{"compound": "RuZn", "space_group": "R-3m", "system": "(0001)-oriented surface", "method": "r²SCAN", "E_surf [J/m²]": 0.8}
{"compound": "strontium nitrate", "space_group": "Pa-3", "system": "(110)-oriented surface", "method": "r²SCAN+rVV10", "E_surf [J/m²]": 0.4}
{"compound": "SrBeI4", "space_group": "P21/c", "system": "(010)-oriented surface", "method": "r²SCAN+rVV10", "E_surf [J/m²]": 0.2}
{"compound": "thallium(III) arsenate", "space_group": "Cmcm", "system": "(021)-oriented surface", "method": "r²SCAN+rVV10", "E_surf [J/m²]": 0.9}
{"compound": "LiTiSiO4", "space_group": "P4122", "system": "(101)-oriented surface", "method": "r²SCAN", "E_surf [J/m²]": 1.6}
{"compound": "B2 TiRe", "system": "(310)-oriented surface", "method": "GGA-PBEsol", "E_surf [J/m²]": 3.2}
{"compound": "zirconium diarsenide", "space_group": "P4/nmm", "system": "(111)-oriented surface", "method": "r²SCAN", "E_surf [J/m²]": 0.9}
{"compound": "SrLaPrCo2ThO8", "space_group": "P4mm", "system": "(103)-oriented surface", "method": "r²SCAN", "remark": "may be polar", "E_surf [J/m²]": 0.9}
{"compound": "Ta4NbRe5", "space_group": "Pm", "system": "(011) surface", "method": "r²SCAN", "E_surf [J/m²]": 3.1}
{"compound": "perovskite SrIrO3", "space_group": "Pnma", "system": "(011) surface", "method": "r²SCAN", "E_surf [J/m²]": 1.2}
{"compound": "Hf3Co2CuInSb2", "space_group": "Imm2", "system": "(051) surface, no spin", "method": "r²SCAN", "remark": "may be polar", "E_surf [J/m²]": 1.9}
{"compound": "Ca5YGe3", "space_group": "Imm2", "system": "(010)-oriented surface", "method": "r²SCAN", "E_surf [J/m²]": 0.8}
{"compound": "HfTa2N5", "space_group": "Cmcm", "system": "(041)-oriented surface", "method": "r²SCAN", "E_surf [J/m²]": 0.6}
{"compound": "C32H34BO4N", "space_group": "P1", "system": "(10-1)-oriented surface", "method": "r²SCAN+D4", "E_surf [J/m²]": 0.1}
{"compound": "Er6RuPd2", "space_group": "P-62m", "system": "(10-10)-oriented surface", "method": "r²SCAN", "E_surf [J/m²]": 1.0}
{"compound": "Tl3ZnCl5", "space_group": "I4/mcm", "system": "(110) surface", "method": "r²SCAN+rVV10", "E_surf [J/m²]": 0.3}